crystal	space group	system	theory	remark	result
TeSe₃	R3̄c, No. 167	-	DFT (r2SCAN)	-	DOS within ~0.2 eV of E_F 0.483 states/eV per atom
YAu₂	I4/mmm, No. 139	-	DFT (PBEsol)	-	DOS within ~0.2 eV of E_F 0.361 states/eV per atom; mean magnitude of the group velocity on the Fermi surface 6.461 10⁵ m/s; modulus of rigidity (Hill average) 42.76 GPa; VRH-averaged elastic modulus E 114.2 GPa; elastic constant C11 141.4 GPa; elastic constant C12 99.83 GPa
Li₂F	P3̄m1, No. 164	lattice parameters set to Ag₂F values	DFT (r2SCAN)	-	DOS within ~0.2 eV of E_F 0.129 states/eV per atom; directionally averaged bare plasma frequency 4.217 eV; basal-plane Drude plasma energy ħω_p 5.111 eV; ħω_p,c 1.057 eV; directionally averaged resistivity–mean free path product 24.38 10⁻¹⁶ Ω m²; ρλ perpendicular to the c-axis 16.60 10⁻¹⁶ Ω m²
Ru₂Ti₃	I4/mmm, No. 139	lattice parameters set to Ru₂Al₃ values	DFT (PBE)	-	DOS within ~0.2 eV of E_F 0.487 states/eV per atom
AlB2-type ZrB2	P6/mmm	-	BLYP	-	DOS within ~0.2 eV of E_F 0.107 states/eV per atom
AlCoCu₂	P4mm, No. 99	-	WC	-	DOS within ~0.2 eV of E_F 0.532 states/eV per atom; mean magnitude of the group velocity on the Fermi surface 3.463 10⁵ m/s; maximum local spin moment 0.028 μ_B
alpha-WB	-	-	DFT (r2SCAN)	-	DOS within ~0.2 eV of E_F 0.287 states/eV per atom
β-PdCu	-	P = 10 GPa	DFT (PBEsol)	doubtful	DOS within ~0.2 eV of E_F 0.672 states/eV per atom
antiperovskite MgCNi₃	-	biaxial ε_∥ = +2%, (001) plane	PW91	-	DOS within ~0.2 eV of E_F 0.861 states/eV per atom
NaCl-type YS	-	-	DFT (PBE)	-	DOS within ~0.2 eV of E_F 0.449 states/eV per atom; mean magnitude of the group velocity on the Fermi surface 8.953 10⁵ m/s
TiSi	Fm-3m	-	DFT (r2SCAN)	-	DOS within ~0.2 eV of E_F 0.242 states/eV per atom; mean magnitude of the group velocity on the Fermi surface 3.709 10⁵ m/s; directionally averaged bare plasma frequency 2.127 eV; directionally averaged resistivity–mean free path product 42.79 10⁻¹⁶ Ω m²
AuAg₂Sn	P6̄m2, No. 187	-	DFT (r2SCAN)	-	DOS within ~0.2 eV of E_F 0.275 states/eV per atom; mean magnitude of the group velocity on the Fermi surface 12.09 10⁵ m/s; directionally averaged bare plasma frequency 8.384 eV; basal-plane Drude plasma energy ħω_p 8.859 eV; ħω_p,c 7.343 eV; directionally averaged resistivity–mean free path product 9.620 10⁻¹⁶ Ω m²